Calculated properties

| Crystal | Space group | Method | Remark | Electronic DOS in a window of about ±0.4 eV centered on the Fermi energy [states/eV per atom] |
|---|---|---|---|---|
| tetragonal TaW2Mo13 | P4/mmm | DFT (PBEsol) | doubtful | 0.583 |